Computed values

a regular Si-Si bond near the interface of SiO2 on Si0.75Ge0.25(001) strained to Si, 1.6 Å into the Si0.75Ge0.25 from interface 1, total charge 0, reaction: Si-Si + H2S → Si-SH + H-Si by RPBE (remark: one path at one site in one model; an end point may not be fully relaxed; the products have a lower arrangement; not checked against measurements) => energy of the final state relative to the neutral site alone and H2S in the gas 2.74 eV